Computed values

- bare hexagonal La2O3(0001), reaction La* + TiF4(g) → [1 Ti in La's place, with 1 F adsorbed]* + LaF3(g) at a top La atom (originally bonded to 6 O), 1.20 nm² cell: RPBE//r2SCAN+rVV10 (remark: not checked against measurements) reaction energy of the conversion -0.05 eV